DFT results

ordered W0.5Mo0.5Si0.5Ge1.5 (No. 38), neutral Si-on-W antisite defect (Si_{W}), 36 atoms per supercell | GGA-PBEsol | density of states within about 0.4 eV of the Fermi energy 0.307 states/eV per atom
D019 Mn3Ga (No. 194), W on the Ga site (W_{Ga}), 1 out of 6 | r²SCAN+rVV10 (remark: not the ground state; doubtful) | density of states within about 0.4 eV of the Fermi energy 0.714 states/eV per atom | degree of spin polarisation around EF -40.48 % | total spin magnetic moment of the cell 60.98 μ_B | largest single-site spin moment (m_max) 3.611 μ_B
La8Bi2As3PTe2 (C2/m) | HSE | density of states within about 0.4 eV of the Fermi energy 0.278 states/eV per atom | Hill-averaged shear modulus GH 37.67 GPa | modulus of elasticity (Hill average) 94.40 GPa | ΔH_mix relative to La4BiAs2Te (P2/m) and La4BiP2Te (P2/m) 0.525 meV atom⁻¹ | Poisson's ratio from the Hill-averaged bulk and shear moduli 0.253 | aggregate compressional wave velocity VP 4.139 km/s
Au4Cu3In (No. 12), neutral Cu-on-Au antisite defect (Cu_{Au}), 32 atoms per supercell | r²SCAN+D3(BJ) | density of states within about 0.4 eV of the Fermi energy 0.285 states/eV per atom
TiAl3-type TaPd3, Al on the Ta site (Al_{Ta}), 1 out of 9 | r²SCAN+SOC | density of states within about 0.4 eV of the Fermi energy 0.369 states/eV per atom
Ba2SrAu6 (No. 162), neutral O at an interstitial site (O_{i}), 27 atoms per supercell | r²SCAN (remark: doubtful: the average over energy may be far from the value at the Fermi level itself, and can even change the other way) | density of states within about 0.4 eV of the Fermi energy 0.257 states/eV per atom
Ti2AlN MAX phase | rMS-RPBEl | density of states within about 0.4 eV of the Fermi energy 0.421 states/eV per atom
NiAg2Cu2Al5 (No. 8) | MS-PBEl | density of states within about 0.4 eV of the Fermi energy 0.240 states/eV per atom